Relaxed structures from a DFT study of the reaction B-O + HBr → B-Br + H-O of one molecule with one B-O bond in borophosphosilicate glass with three B and two P to 14 Si (modelled as Si28B6P4O75)

They can include metastable forms, forms that only their symmetry keeps from distorting, and reference structures, such as a clean host or a free molecule. Many lattices were held, and may come from another functional. Learned potentials proposed many of the starting structures, and made any amorphous part.

A cell of the film after the reaction (6 B, 1 Br, 1 H, 75 O, 4 P and 28 Si atoms), relaxed in r2SCAN+rVV10:
115
Lattice="11.586 -0.1033 0.2494 -0.1051 11.793 0.2544 0.2481 0.2535 11.7058" pbc="T T T"
O 8.441 1.201 0.303
Si 7.319 2.381 0.312
O -0.006 9.602 0.431
Si 1.754 6.847 0.843
O 5.945 1.756 0.926
O 0.166 6.682 0.921
O 1.903 10.976 0.907
O 2.104 8.47 1.009
O 9.525 8.021 1.109
O 7.81 3.599 1.228
Si 5.492 10.356 1.191
O 7.076 10.72 1.231
B 6.055 7.736 1.271
O 5.288 8.82 1.636
O 11.612 0.695 1.895
O 9.475 5.472 1.86
O 2.583 6.017 1.934
Si 10.314 6.813 1.859
O 10.1 2.857 2.249
O 6.288 6.801 2.229
O 4.806 11.382 2.246
Si 1.295 11.811 2.21
O 2.518 1.105 2.254
Si 5.518 1.075 2.327
Si 8.96 4.008 2.282
Si 10.482 1.398 2.823
O 9.242 0.345 2.877
O 4.466 2.001 3.128
B 3.127 1.798 3.245
O 6.763 1.025 3.336
O 10.647 7.342 3.387
O 1.048 10.745 3.388
Si 2.753 6.222 3.54
O 8.317 4.084 3.757
O 4.163 6.926 3.793
Si 5.781 7.017 3.779
O 1.439 7.162 3.913
Si 8.036 0.281 3.958
O 2.45 2.3 4.304
O 11.358 5.104 4.342
O 6.213 8.451 4.332
O 10.948 1.577 4.387
O 2.641 4.879 4.371
P 11.533 6.549 4.421
O 6.553 5.891 4.619
O 7.569 10.57 4.606
B 1.476 10.478 4.66
Si 7.584 4.732 5.033
O 2.704 10.912 5.058
Si 2.856 3.557 5.247
O 8.524 1.087 5.28
Si 6.505 9.629 5.373
O 0.618 9.796 5.469
Si 10.001 1.578 5.708
O 4.389 3.536 5.715
O 5.179 10.483 5.729
O 6.764 3.568 5.773
O 11.181 7.23 5.763
O 8.716 5.259 6.094
B 5.579 3.126 6.246
Si 3.714 10.794 6.335
Si 0.427 8.468 6.356
O 9.949 2.979 6.471
O 1.851 3.498 6.514
O 7.209 9.087 6.722
O 3.815 0.421 6.841
O 10.606 0.478 6.766
O 1.833 7.832 6.771
Br 4.616 7.206 6.905
Si 9.414 4.303 7.212
O 5.621 2.233 7.273
O 3.205 9.705 7.397
B 2.942 8.341 7.48
O 0.95 1.321 7.825
O 11.022 8.668 7.823
Si 1.747 2.743 7.933
O 10.75 4.959 7.925
Si 4.418 1.413 7.967
P 11.073 0.684 8.253
O 8.319 4.02 8.349
Si 7.362 9.306 8.302
O 3.208 2.367 8.488
O 8.816 9.99 8.554
O 0.88 3.677 8.935
O 5.764 4.585 8.916
Si 10.34 9.622 8.898
O 6.147 10.227 8.856
O 0.946 6.113 8.96
O 2.752 8.01 8.972
O 11.206 11.009 8.994
O 10.206 1.489 9.101
O 3.503 5.366 9.075
O 7.362 7.926 9.13
O 5.051 0.668 9.234
P 11.505 4.813 9.296
B 4.856 5.522 9.321
Si 7.28 4.337 9.521
Si 2.421 6.475 9.523
H 2.544 8.849 9.629
Si 5.916 11.314 10.035
O 5.237 6.604 10.089
Si 6.793 7.041 10.347
O 10.456 8.847 10.317
O 7.662 5.682 10.358
O 7.209 3.096 10.528
O 10.675 4.808 10.486
O 2.17 9.872 10.473
O 7.402 11.797 10.465
O 2.457 6.616 11.107
O 5.196 10.738 11.374
O 6.824 7.892 11.715
Si 10.336 9.413 11.816
O 9.579 10.817 11.76
Si 8.259 11.73 11.839
P 1.765 9.919 11.892

A cell of the film with the gas or its products, at a minimum along the reaction's path (6 B, 1 Br, 1 H, 75 O, 4 P and 28 Si atoms), relaxed in r2SCAN+rVV10:
115
Lattice="11.6022 -0.2262 0.2442 -0.2275 11.764 -0.137 0.246 -0.1383 11.7051" pbc="T T T"
O 1.522 8.834 0.026
Si 5.791 8.576 0.111
O 8.379 1.537 0.344
O 4.789 9.814 0.344
O 10.757 0.45 0.354
O 5.138 7.16 0.57
O 9.813 3.646 0.704
O 8.309 10.794 0.703
O 2.557 3.368 0.788
Si 10.263 5.179 0.915
O 7.145 8.758 0.971
Si 9.307 0.433 1.064
O 0.184 5.482 1.22
O 4.758 0.618 1.304
Si 4.202 10.821 1.45
P 1.926 9.145 1.488
B 7.916 9.754 1.488
O 2.561 10.584 1.477
O 4.422 4.83 1.672
O 6.941 5.663 1.707
Si 5.386 6.135 1.808
P 3.064 4.094 1.939
O 9.308 5.95 1.947
O 2.8 8.134 2.085
O 0.542 9.288 2.212
B 0.938 5.853 2.296
B 8.026 6.241 2.313
O 9.503 0.771 2.647
O 2.142 5.22 2.56
O 8.317 9.715 2.786
O 4.942 10.469 2.833
O 3.342 3.176 3.179
O 0.513 6.797 3.186
O 5.117 6.778 3.248
O 7.839 7.192 3.272
Si 0.112 8.33 3.5
Si 8.581 8.517 3.837
O 10.146 8.228 3.95
P 9.086 0.669 4.148
O 7.521 0.809 4.093
Si 4.542 10.28 4.381
O 2.948 10.456 4.462
O 5.292 2.118 4.576
Br 7.696 4.191 4.554
O 9.528 2.058 4.738
Si 3.811 2.734 4.674
Si 4.931 7.232 4.765
O 0.841 8.921 4.784
O 9.394 11.308 4.764
O 4.957 8.828 4.915
H 6.835 5.235 5.045
Si 6.312 1.028 5.18
O 0.347 1.895 5.221
O 2.893 1.563 5.295
O 3.545 6.617 5.301
O 7.9 8.764 5.283
O 5.325 11.382 5.262
O 1.326 5.032 5.464
Si 1.798 9.981 5.497
O 3.748 4.036 5.633
O 6.201 6.745 5.704
B 0.021 5.226 5.8
Si 10.593 2.385 5.934
O 10.718 3.997 5.991
Si 2.838 5.339 5.973
O 1.092 11.347 5.999
Si 1.522 1.181 6.061
Si 7.446 7.625 6.328
O 11.224 6.264 6.442
O 6.927 1.511 6.588
O 8.741 6.63 6.604
O 2.502 9.172 6.696
P 10.122 7.046 7.245
O 10.389 8.473 7.297
O 10.146 1.881 7.388
O 1.447 1.825 7.541
O 2.766 5.612 7.55
O 6.98 8.217 7.739
Si 6.877 1.282 8.184
Si 3.063 9.372 8.177
O 4.505 8.7 8.344
O 5.735 0.202 8.541
O 3.108 10.96 8.472
O 8.275 0.701 8.731
O 10.083 6.337 8.653
Si 9.767 1.303 8.84
Si 5.83 7.931 8.828
O 3.645 1.796 8.892
O 6.539 2.675 8.937
Si 2.079 2.213 8.977
O 5.569 6.341 8.994
Si 2.263 5.34 9.057
Si 4.279 0.343 9.207
O 1.952 3.778 9.232
O 2.037 8.694 9.203
O 10.748 0.144 9.392
O 0.892 6.104 9.353
B 4.79 5.571 9.814
O 9.813 2.513 9.937
O 3.456 5.857 10.008
Si 11.06 6.487 9.958
O 1.314 1.434 10.163
O 6.364 8.458 10.247
Si 6.297 3.23 10.447
O 5.307 4.478 10.415
O 11.255 8.019 10.43
Si 1.003 9.107 10.35
O 0.665 10.656 10.356
Si 11.777 0.094 10.65
O 4.352 0.191 10.812
O 7.73 3.658 11.068
O 10.363 5.703 11.157
O 5.659 2.108 11.413
Si 9.062 2.798 11.354
B 4.993 0.98 11.733

A cell of the film with the gas or its products, at a minimum along the reaction's path (6 B, 1 Br, 1 H, 75 O, 4 P and 28 Si atoms), relaxed in r2SCAN+rVV10:
115
Lattice="11.6022 -0.2262 0.2442 -0.2275 11.764 -0.137 0.246 -0.1383 11.7051" pbc="T T T"
O 1.729 8.846 0.07
O 8.475 1.604 0.206
O 5.039 9.96 0.263
O 10.811 0.487 0.553
O 5.194 7.289 0.551
O 7.358 8.78 0.653
Si 10.275 5.04 0.822
O 8.311 10.926 0.834
O 2.546 3.154 1.03
Si 9.3 0.568 1.13
O 5.023 0.75 1.237
O 0.156 5.352 1.194
O 2.774 10.764 1.319
O 4.268 4.958 1.38
B 7.917 9.765 1.419
Si 4.42 10.958 1.365
P 2.151 9.336 1.49
O 6.803 5.509 1.623
Si 5.318 6.162 1.704
O 9.109 5.218 1.903
P 3.079 4.129 1.967
B 0.946 5.883 2.162
B 7.976 5.929 2.176
O 3.046 8.394 2.158
O 0.774 9.591 2.2
O 2.119 5.247 2.52
O 9.326 1.128 2.664
O 0.659 7.047 2.786
O 8.07 9.588 2.752
O 5.029 10.569 2.799
O 8.002 6.99 3.027
O 5.07 6.67 3.198
O 3.644 3.515 3.296
Si 0.184 8.489 3.286
O 10.203 8.344 3.548
Si 8.604 8.36 3.646
P 8.903 0.767 4.131
O 7.334 0.857 4.061
Si 4.564 10.231 4.306
O 2.96 10.329 4.368
Br 10.303 4.936 4.468
O 9.264 11.311 4.528
Si 4.997 7.169 4.712
O 0.788 8.863 4.724
Si 3.763 2.875 4.786
O 5.071 8.783 4.791
O 5.243 2.246 4.902
O 9.248 2.039 4.991
O 2.718 1.682 5.073
O 0.134 1.965 5.212
O 8.07 8.485 5.159
Si 6.221 1.012 5.255
O 1.277 5.323 5.336
O 5.199 11.379 5.262
O 3.613 6.653 5.361
Si 1.748 9.98 5.378
O 6.279 6.599 5.562
O 0.999 11.373 5.672
B 11.599 5.455 5.783
Si 1.394 1.208 5.875
O 3.518 4.066 5.862
Si 2.741 5.485 6.036
Si 10.342 2.026 6.218
Si 7.464 7.475 6.258
O 7.009 1.338 6.625
O 2.373 9.33 6.709
O 11.243 6.252 6.83
O 8.725 6.545 6.811
O 10.327 3.438 7.025
O 10.078 0.877 7.332
O 10.268 8.531 7.338
O 1.391 1.662 7.421
P 10.06 7.097 7.438
O 6.84 8.202 7.547
O 2.484 5.856 7.575
H 10.182 3.356 7.982
Si 6.802 1.162 8.213
Si 2.983 9.562 8.166
O 4.494 9.041 8.25
O 5.471 0.306 8.455
O 2.889 11.132 8.561
O 5.112 6.519 8.736
Si 5.682 8.029 8.655
O 8.044 0.363 8.88
Si 9.615 0.751 8.865
Si 1.828 2.242 8.852
O 6.604 2.62 8.886
O 1.525 3.81 8.921
O 10.027 6.528 8.903
O 3.427 1.974 8.968
Si 2.058 5.324 9.038
Si 4.092 0.523 9.244
O 2.071 8.776 9.232
O 9.732 2.241 9.572
B 4.708 5.555 9.622
O 10.535 -0.251 9.732
O 0.841 6.171 9.657
O 1.017 1.505 10.036
O 3.386 5.406 9.956
O 6.311 8.391 10.086
O 5.634 4.724 10.163
Si 11.039 6.679 10.177
Si 6.416 3.346 10.329
Si 1.137 9.204 10.462
O 11.331 8.215 10.564
O 0.857 10.765 10.594
Si 11.727 0.049 10.811
O 4.344 0.42 10.833
O 7.91 3.701 10.855
Si 9.189 2.742 11.033
O 5.686 2.348 11.368
O 10.267 6.047 11.422
B 5.083 1.181 11.707
Si 6.15 8.489 11.676
O 10.407 3.476 11.781

A cell of the film after the reaction (6 B, 1 Br, 1 H, 75 O, 4 P and 28 Si atoms), relaxed in r2SCAN+rVV10:
115
Lattice="11.6022 -0.2262 0.2442 -0.2275 11.764 -0.137 0.246 -0.1383 11.7051" pbc="T T T"
O 1.753 8.848 0.044
O 8.464 1.604 0.183
O 5.06 9.957 0.25
O 10.803 0.505 0.546
O 5.224 7.29 0.554
O 7.387 8.792 0.628
Si 10.274 5.003 0.849
O 8.313 10.943 0.874
Si 9.295 0.59 1.127
O 2.552 3.145 1.05
O 5.033 0.745 1.228
O 0.145 5.279 1.246
O 2.793 10.753 1.308
O 4.259 4.971 1.373
B 7.921 9.765 1.428
Si 4.437 10.951 1.353
P 2.168 9.325 1.47
O 6.795 5.482 1.633
Si 5.322 6.16 1.707
O 9.09 5.142 1.918
P 3.088 4.127 1.977
O 3.056 8.374 2.134
B 0.943 5.855 2.181
B 7.975 5.886 2.181
O 0.791 9.579 2.179
O 2.125 5.238 2.543
O 9.318 1.187 2.649
O 0.656 7.038 2.766
O 8.045 9.56 2.759
O 5.047 10.558 2.785
O 8.024 6.962 3.011
O 5.074 6.668 3.201
O 3.678 3.522 3.299
Si 0.192 8.485 3.266
O 10.211 8.354 3.518
Si 8.612 8.335 3.636
O 7.326 0.9 4.048
P 8.896 0.803 4.112
Si 4.578 10.23 4.292
O 2.972 10.318 4.346
Br 10.268 4.997 4.508
O 9.249 11.333 4.484
Si 5.003 7.171 4.715
O 0.792 8.863 4.707
Si 3.762 2.89 4.795
O 5.088 8.786 4.788
O 5.243 2.27 4.944
O 9.251 2.06 4.989
O 2.721 1.689 5.062
O 0.134 1.954 5.199
O 8.102 8.447 5.157
O 5.202 11.391 5.24
Si 6.223 1.026 5.255
O 1.254 5.376 5.344
O 3.615 6.665 5.368
Si 1.761 9.977 5.359
O 6.281 6.594 5.565
O 1.017 11.372 5.661
B 11.576 5.494 5.819
Si 1.399 1.208 5.865
O 3.481 4.081 5.862
Si 2.724 5.51 6.039
Si 10.348 2.023 6.214
Si 7.463 7.47 6.266
O 7.024 1.324 6.622
O 2.391 9.332 6.69
O 11.224 6.259 6.891
O 8.701 6.54 6.873
O 10.358 3.429 7.028
O 10.071 0.868 7.319
O 1.389 1.669 7.41
O 10.235 8.531 7.404
P 10.033 7.095 7.501
O 6.814 8.23 7.525
O 2.467 5.877 7.581
H 10.2 3.345 7.984
Si 6.8 1.146 8.207
Si 2.968 9.564 8.161
O 4.475 9.041 8.284
O 5.463 0.292 8.432
Si 5.676 8.033 8.65
O 2.876 11.133 8.56
O 5.118 6.517 8.717
Si 1.83 2.246 8.844
O 8.041 0.347 8.877
Si 9.611 0.743 8.853
O 6.595 2.6 8.885
O 1.536 3.816 8.917
O 3.428 1.97 8.959
Si 2.051 5.336 9.043
O 10.005 6.518 8.964
Si 4.092 0.519 9.233
O 2.023 8.782 9.201
O 9.722 2.238 9.55
B 4.707 5.559 9.608
O 10.537 -0.25 9.725
O 0.832 6.166 9.682
O 1.016 1.51 10.026
O 3.385 5.427 9.952
O 5.625 4.717 10.143
O 6.325 8.375 10.077
Si 11.034 6.676 10.225
Si 6.411 3.344 10.319
Si 1.126 9.211 10.459
O 11.321 8.218 10.595
O 0.851 10.772 10.604
Si 11.724 0.058 10.807
O 4.361 0.42 10.82
O 7.907 3.707 10.835
Si 9.182 2.742 11.01
O 5.686 2.356 11.372
O 10.291 6.057 11.494
B 5.093 1.181 11.7
O 10.407 3.472 11.75
Si 6.174 8.487 11.667

A cell of the film with the gas or its products, at a minimum along the reaction's path (6 B, 1 Br, 1 H, 75 O, 4 P and 28 Si atoms), relaxed in r2SCAN+rVV10:
115
Lattice="11.6022 -0.2262 0.2442 -0.2275 11.764 -0.137 0.246 -0.1383 11.7051" pbc="T T T"
O 1.507 8.864 0.044
Si 5.798 8.615 0.112
O 4.794 9.85 0.35
O 10.783 0.468 0.354
O 8.411 1.565 0.357
O 5.142 7.196 0.557
O 9.841 3.682 0.7
O 8.332 10.819 0.712
O 2.591 3.411 0.774
Si 10.293 5.214 0.907
O 7.147 8.795 0.983
Si 9.336 0.455 1.073
O 0.212 5.518 1.215
O 4.767 0.65 1.31
P 1.932 9.178 1.499
B 7.931 9.782 1.497
O 2.566 10.617 1.482
Si 4.208 10.854 1.458
O 4.455 4.862 1.684
O 6.966 5.719 1.67
Si 5.408 6.18 1.801
P 3.093 4.125 1.934
O 9.331 5.98 1.939
O 2.811 8.166 2.086
O 0.556 9.321 2.237
B 0.964 5.881 2.296
B 8.047 6.282 2.293
O 2.167 5.245 2.56
O 9.53 0.789 2.658
O 8.338 9.736 2.793
O 4.946 10.502 2.841
O 3.365 3.194 3.167
O 0.533 6.816 3.193
O 5.152 6.832 3.235
O 7.868 7.211 3.273
Si 0.129 8.349 3.514
Si 8.599 8.538 3.846
O 10.164 8.242 3.963
O 7.54 0.799 4.101
P 9.107 0.676 4.158
Si 4.545 10.288 4.387
O 5.313 2.117 4.545
Br 7.444 4.209 4.467
O 2.951 10.471 4.468
Si 3.828 2.735 4.658
O 9.534 2.062 4.761
Si 4.965 7.235 4.769
O 0.854 8.926 4.806
O 9.424 11.314 4.767
O 4.951 8.837 4.914
Si 6.324 1.027 5.178
O 0.376 1.934 5.221
O 2.914 1.556 5.269
H 8.38 4.922 5.278
O 3.566 6.603 5.266
O 7.92 8.776 5.293
O 5.329 11.39 5.274
O 1.345 5.027 5.477
Si 1.807 9.996 5.509
O 3.756 4.021 5.635
O 6.203 6.78 5.735
B 0.041 5.245 5.783
Si 10.615 2.414 5.924
O 10.707 4.039 5.928
Si 2.867 5.339 5.965
O 1.093 11.364 5.995
Si 1.545 1.196 6.052
Si 7.454 7.629 6.328
O 11.251 6.282 6.434
O 6.925 1.538 6.583
O 8.764 6.613 6.568
O 2.51 9.192 6.713
P 10.136 7.056 7.228
O 10.375 8.486 7.273
O 10.195 1.949 7.4
O 1.489 1.836 7.533
O 2.81 5.629 7.54
O 7.052 8.211 7.767
Si 6.9 1.318 8.181
Si 3.11 9.396 8.178
O 4.558 8.73 8.31
O 3.149 10.987 8.461
O 5.772 0.233 8.566
O 10.099 6.351 8.638
O 8.309 0.743 8.705
Si 9.797 1.346 8.839
Si 5.871 7.958 8.831
O 3.676 1.824 8.898
O 6.568 2.713 8.934
Si 2.108 2.234 8.972
Si 2.291 5.359 9.042
O 5.596 6.374 9.023
Si 4.308 0.37 9.214
O 1.97 3.8 9.217
O 2.111 8.721 9.236
O 0.916 6.128 9.316
O 10.771 0.18 9.389
B 4.81 5.598 9.827
O 9.835 2.545 9.944
Si 11.09 6.511 9.936
O 3.473 5.876 10.006
O 1.339 1.46 10.159
O 6.38 8.51 10.251
Si 1.036 9.135 10.344
O 0.69 10.682 10.335
Si 6.319 3.255 10.448
O 5.324 4.5 10.425
O 11.292 8.048 10.386
Si 11.801 0.121 10.646
O 4.36 0.215 10.819
O 7.75 3.68 11.076
O 10.402 5.74 11.148
O 5.685 2.122 11.405
Si 9.085 2.826 11.362
B 5.007 1.004 11.736

A cell of the film after the reaction (6 B, 1 Br, 1 H, 75 O, 4 P and 28 Si atoms), relaxed in r2SCAN+rVV10:
115
Lattice="11.6022 -0.2262 0.2442 -0.2275 11.764 -0.137 0.246 -0.1383 11.7051" pbc="T T T"
Si 5.913 8.543 0.081
O 1.616 8.87 0.178
O 4.975 9.84 0.309
O 10.667 0.575 0.518
O 8.242 1.602 0.569
O 2.586 3.366 0.599
O 5.204 7.169 0.583
O 9.746 3.649 0.78
Si 10.298 5.161 0.783
O 8.253 10.871 0.811
O 7.286 8.709 0.922
O 0.226 5.481 1.055
Si 9.224 0.516 1.246
O 4.992 0.66 1.236
O 2.743 10.728 1.422
Si 4.398 10.875 1.399
O 4.489 4.76 1.532
B 7.977 9.736 1.504
O 9.332 6.157 1.597
P 2.11 9.305 1.586
O 7.004 5.608 1.676
P 3.097 4.068 1.763
Si 5.443 6.068 1.753
B 1.02 5.899 2.077
B 8.094 6.287 2.155
O 3.034 8.345 2.189
O 2.211 5.236 2.361
O 0.774 9.541 2.393
O 9.484 0.839 2.827
O 0.708 6.979 2.838
O 8.41 9.647 2.782
O 5.05 10.523 2.827
O 3.319 3.115 2.994
O 5.133 6.629 3.21
O 7.964 7.103 3.235
Si 0.234 8.379 3.442
Si 8.67 8.444 3.822
O 10.268 8.254 3.927
O 7.423 0.848 4.112
Br 10.233 4.831 4.129
P 8.973 0.686 4.299
Si 4.599 10.196 4.339
O 2.992 10.273 4.436
O 5.202 2.095 4.547
Si 3.696 2.66 4.513
Si 4.962 7.123 4.713
O 5.043 8.734 4.814
O 0.929 8.676 4.888
O 9.202 11.27 4.88
O 9.365 2.028 5.04
O 2.749 1.475 5.072
O 1.232 5.19 5.126
Si 6.207 1.009 5.191
O 0.163 1.535 5.207
O 3.531 6.58 5.237
O 7.917 8.673 5.226
O 5.264 11.338 5.279
O 3.559 3.959 5.452
B 11.573 4.502 5.505
Si 1.899 9.819 5.527
O 6.209 6.629 5.645
Si 2.722 5.3 5.786
Si 1.478 1.005 5.963
H 0.122 7.521 5.974
O 1.144 11.168 5.957
Si 10.566 2.118 6.159
Si 7.34 7.604 6.292
O 11.141 3.621 6.443
O 6.824 1.54 6.581
O 11.14 6.637 6.662
O 8.647 6.715 6.764
O 2.591 9.13 6.809
O 1.457 1.682 7.424
O 2.597 5.45 7.366
P 9.939 7.354 7.399
O 10.035 8.807 7.399
O 10.129 1.563 7.585
O 6.719 8.315 7.595
Si 6.737 1.342 8.18
Si 2.982 9.516 8.323
O 5.494 0.373 8.491
O 2.89 11.12 8.52
O 4.456 9.016 8.683
O 8.049 0.639 8.803
O 5.23 6.49 8.828
O 9.935 6.671 8.803
Si 5.721 8.027 8.821
Si 1.83 2.198 8.911
O 6.515 2.78 8.889
Si 2.058 5.247 8.863
Si 9.582 1.092 9.015
O 3.43 1.949 9.037
O 1.495 3.754 9.062
O 0.857 6.272 9.108
Si 4.091 0.49 9.257
O 1.909 8.839 9.303
O 10.449 -0.116 9.656
B 4.648 5.578 9.667
O 3.293 5.561 9.85
Si 11.065 6.527 9.957
O 1.042 1.381 10.054
O 9.687 2.335 10.065
O 6.478 8.319 10.214
O 5.418 4.679 10.325
Si 6.281 3.344 10.398
Si 0.974 9.127 10.569
O 11.296 7.926 10.743
O 0.533 10.649 10.668
Si 11.592 0.046 10.803
O 4.291 0.263 10.844
O 10.471 5.435 10.94
O 7.704 3.692 11.079
O 5.582 2.222 11.317
Si 8.975 2.78 11.459
B 5.027 1.053 11.695

A cell of the film with the gas or its products, at a minimum along the reaction's path (6 B, 1 Br, 1 H, 75 O, 4 P and 28 Si atoms), relaxed in r2SCAN+rVV10:
115
Lattice="11.586 -0.1033 0.2494 -0.1051 11.793 0.2544 0.2481 0.2535 11.7058" pbc="T T T"
O 8.463 1.133 0.428
Si 7.376 2.338 0.422
O -0.04 9.554 0.519
Si 1.768 6.855 0.779
O 2.134 8.465 0.814
O 5.97 1.745 0.996
O 0.185 6.68 0.963
O 1.889 10.935 0.951
B 5.952 7.754 1.23
O 9.502 7.966 1.17
Si 5.419 10.363 1.214
O 7.849 3.558 1.341
O 7.014 10.685 1.291
O 5.192 8.825 1.638
O 11.593 0.61 1.948
O 9.516 5.434 1.948
O 2.621 6.089 1.914
Si 10.34 6.787 1.911
O 10.182 2.809 2.248
O 6.214 6.803 2.159
Si 1.295 11.754 2.237
O 2.497 1.082 2.265
O 4.747 11.383 2.28
Si 5.491 1.057 2.376
Si 9.044 3.954 2.35
O 9.213 0.335 2.926
Si 10.487 1.35 2.862
O 4.435 1.998 3.155
B 3.097 1.765 3.261
O 6.708 0.944 3.414
O 10.681 7.316 3.442
O 1.076 10.716 3.444
Si 2.761 6.182 3.523
Si 5.802 6.96 3.733
O 8.456 3.94 3.851
O 4.192 6.818 3.867
Si 8.018 0.248 4.009
O 1.47 7.118 3.981
O 2.414 2.216 4.343
O 2.605 4.797 4.291
O 10.919 1.543 4.434
O 11.375 5.063 4.379
O 6.719 5.848 4.428
O 6.19 8.386 4.366
P 11.559 6.506 4.466
B 1.401 10.429 4.732
O 7.617 10.511 4.662
Si 7.628 4.671 5.02
Si 2.798 3.515 5.233
O 2.623 10.777 5.219
O 8.483 1.057 5.333
Si 6.481 9.611 5.352
O 0.452 9.793 5.482
O 5.169 10.503 5.638
Si 9.963 1.551 5.746
O 4.331 3.537 5.709
O 6.705 3.561 5.716
O 11.202 7.162 5.822
O 8.683 5.23 6.138
B 5.531 3.098 6.194
Si 0.323 8.48 6.4
Si 3.745 10.707 6.381
O 9.915 2.95 6.51
O 1.798 3.482 6.508
O 10.55 0.444 6.803
O 7.03 9.012 6.771
O 3.817 0.294 6.943
Br 5.019 6.478 6.868
H 6.076 7.457 6.87
O 1.774 8.004 6.878
O 5.583 2.173 7.186
Si 9.385 4.274 7.255
O 3.526 9.508 7.432
B 2.75 8.444 7.742
O 0.916 1.274 7.823
Si 1.708 2.704 7.924
O 10.899 8.624 7.857
Si 4.411 1.388 7.975
O 10.716 4.935 7.952
P 11.035 0.654 8.283
O 3.181 2.333 8.445
O 8.278 3.99 8.379
Si 7.272 9.307 8.352
O 8.741 9.939 8.575
O 0.837 3.62 8.937
O 0.981 6.053 8.89
O 2.951 7.784 8.904
O 6.113 10.291 8.886
Si 10.269 9.592 8.955
O 11.134 10.975 9.019
O 10.189 1.476 9.135
O 5.734 4.352 9.126
O 3.487 5.168 9.13
O 7.187 7.893 9.111
O 5.1 0.765 9.278
P 11.512 4.796 9.302
B 4.818 5.308 9.451
Si 2.461 6.378 9.502
Si 7.302 4.27 9.613
Si 5.905 11.366 10.084
O 5.183 6.44 10.157
O 7.648 5.677 10.366
Si 6.703 6.988 10.357
O 10.38 8.823 10.371
O 1.959 10.069 10.377
O 10.709 4.832 10.511
O 7.402 11.79 10.539
O 7.369 3.046 10.626
O 2.406 6.462 11.092
O 5.151 10.788 11.398
O 6.707 7.924 11.67
P 1.709 9.957 11.803
O 9.538 10.76 11.845
Si 10.318 9.369 11.887
Si 8.236 11.684 11.926

A cell of the film with the gas or its products, at a minimum along the reaction's path (6 B, 1 Br, 1 H, 75 O, 4 P and 28 Si atoms), relaxed in r2SCAN+rVV10:
115
Lattice="11.586 -0.1033 0.2494 -0.1051 11.793 0.2544 0.2481 0.2535 11.7058" pbc="T T T"
O 8.454 1.168 0.42
Si 7.37 2.377 0.401
O -0.006 9.611 0.544
Si 1.789 6.886 0.779
O 2.161 8.493 0.787
O 5.958 1.804 0.982
O 0.207 6.718 0.973
O 1.94 10.955 1.016
B 5.943 7.765 1.236
O 9.534 8.012 1.186
Si 5.443 10.391 1.205
O 7.862 3.601 1.307
O 7.038 10.702 1.273
O 5.201 8.855 1.628
O 0.067 0.771 1.698
O 9.532 5.463 1.941
O 2.649 6.148 1.927
Si 10.359 6.818 1.917
O 10.182 2.832 2.238
O 6.172 6.812 2.172
Si 9.048 3.982 2.332
O 4.783 11.419 2.274
Si 1.315 11.763 2.295
O 2.524 1.055 2.412
Si 5.525 1.093 2.365
O 9.273 0.332 2.913
Si 10.52 1.379 2.851
O 4.487 2.012 3.201
O 6.779 0.997 3.355
B 3.164 1.743 3.374
Si 2.767 6.195 3.536
O 10.693 7.325 3.457
O 1.016 10.713 3.477
O 8.444 3.965 3.829
Si 5.801 6.982 3.755
O 4.191 6.815 3.936
Si 8.055 0.263 3.975
O 1.472 7.113 4.012
O 2.595 4.775 4.249
O 6.213 8.413 4.347
O 10.956 1.58 4.422
O 11.375 5.059 4.372
O 6.701 5.851 4.443
O 2.536 2.187 4.495
P 11.558 6.5 4.478
O 7.603 10.542 4.622
B 1.374 10.407 4.753
Si 7.642 4.692 5.016
O 2.611 10.739 5.215
O 8.513 1.079 5.299
Si 2.816 3.57 5.28
Si 6.5 9.627 5.354
O 0.436 9.77 5.515
O 5.162 10.495 5.635
Si 9.99 1.566 5.727
O 6.724 3.584 5.738
O 4.356 3.755 5.789
O 11.193 7.138 5.839
O 8.713 5.235 6.123
B 5.536 3.143 6.194
H 4.637 5.455 6.379
Si 0.308 8.453 6.427
Si 3.737 10.674 6.378
O 9.945 2.958 6.505
O 1.808 3.557 6.544
O 10.561 0.445 6.776
O 7.094 9.096 6.761
Br 5.134 6.701 6.92
O 1.76 7.974 6.902
O 3.778 0.247 6.962
O 5.524 2.13 7.083
Si 9.408 4.281 7.245
O 3.522 9.476 7.428
O 0.917 1.299 7.788
B 2.737 8.428 7.758
Si 4.392 1.365 7.949
Si 1.706 2.724 7.932
O 10.881 8.59 7.881
O 10.732 4.937 7.96
P 11.047 0.647 8.256
Si 7.284 9.325 8.342
O 3.183 2.332 8.428
O 8.296 3.991 8.361
O 8.753 9.945 8.63
O 0.979 6.049 8.925
O 2.929 7.797 8.939
O 6.121 10.311 8.881
O 0.835 3.615 8.966
Si 10.284 9.592 8.97
O 11.172 10.967 8.976
O 10.195 1.448 9.122
O 5.751 4.389 9.052
O 3.494 5.178 9.116
O 7.171 7.918 9.112
O 5.13 0.796 9.249
P 11.509 4.793 9.321
B 4.828 5.325 9.424
Si 2.464 6.376 9.52
Si 7.31 4.294 9.581
Si 5.924 11.392 10.07
O 5.187 6.436 10.164
O 7.657 5.696 10.339
Si 6.705 7.004 10.352
O 10.438 8.852 10.398
O 1.99 10.173 10.402
O 10.691 4.825 10.52
O 7.42 11.818 10.525
O 7.348 3.074 10.603
O 2.425 6.448 11.113
O 5.167 10.831 11.391
O 6.71 7.917 11.681
P 1.742 10.012 11.823
O 9.568 10.804 11.84
Si 10.355 9.416 11.905
Si 8.254 11.714 11.911
